Simulation summary

Crystal & Space group & Case & Theory & Remark & Result \\
\hline
HgBe$_{3}$S$_{2}$Te$_{2}$ & Cm & - & HSE06 & - & formation enthalpy -0.60 eV atom⁻¹ \\
TiAl & Fd-3m & - & PBEsol & - & electronic density of states near the Fermi level (within about 0.2 eV) 1.080 states/eV per atom; mean magnitude of the group velocity on the Fermi surface 2.936 10⁵ m/s; spin polarization P close to the Fermi level -19.28 %; maximum local spin moment 0.883 Bohr magnetons \\
BiGaO$_{2}$S & P4mm & - & BEEF-vdW & - & formation enthalpy -1.26 eV atom⁻¹ \\
PbSe$_{2}$ & I4/mcm & at 0.5 GPa & MACE-MPA-0 (machine-learned potential) & without LO-TO splitting & ω$_{max}$(Γ) 206 cm-1 \\
Ca2ZrMnO6 & Fm-3m & - & PBEsol+U & not the ground state & mean atomic volume 11.9 Å³/atom \\
YRhIn$_{2}$ & Cmcm & +1.6% biaxial strain in the (100) plane & CHGNet 0.3.0 (machine-learned potential) & - & mean atomic volume 22.3 Å³/atom \\
InAl$_{2}$N$_{3}$ & P3m1 & -2% uniaxial strain along [0001] & PET-OMat-S (machine-learned potential) & - & mean atomic volume 12.2 Å³/atom \\
ordered RaZn$_{2}$As$_{0.5}$P$_{1.5}$ & Amm2 & - & r²SCAN+rVV10 & - & mean atomic volume 22.2 Å³/atom \\
In$_{2}$Si$_{2}$S$_{3}$O$_{3}$ & P1 & -1% uniaxial strain along [001] & r2SCAN & - & mean atomic volume 17.1 Å³/atom \\
ZrAgPdAl & F-43m & - & HSE06 & - & electronic density of states near the Fermi level (within about 0.2 eV) 0.305 states/eV per atom; mean magnitude of the group velocity on the Fermi surface 5.878 10⁵ m/s \\
Cd$_{2}$OSe & P3m1 & at 1 GPa & rev-vdW-DF2 & without LO-TO splitting & ω$_{max}$(Γ) 394 cm-1 \\
ZnGaAl & F-43m & - & HISS & - & computed energy gap 0.00 eV \\
MnPtNi$_{4}$ & Cmmm & - & SevenNet-l3i5 (machine-learned potential) & - & VRH shear modulus G 74.64 GPa; isotropic Young's modulus in the Voigt–Reuss–Hill (VRH) scheme 195.2 GPa; Hill-averaged Poisson ratio 0.308; longitudinal acoustic velocity (polycrystalline average) 4.902 km/s; polycrystalline shear wave velocity 2.583 km/s; Debye temperature from elastic wave velocities 375.6 K \\
BaCd$_{2}$O$_{3}$ & P-3m1 & - & MACE-MPA-0 (machine-learned potential) & - & formation enthalpy -1.56 eV atom⁻¹ \\
HfSeH$_{2}$ & Pmn2$_{1}$ & +2% uniaxial strain along [100] & r2SCAN & without LO-TO splitting & ω$_{max}$(Γ) 1368 cm-1 \\
ordered Ge$_{1.5}$Si$_{1.5}$C & Pmm2 & - & r2SCAN & - & formation enthalpy 0.38 eV atom⁻¹ \\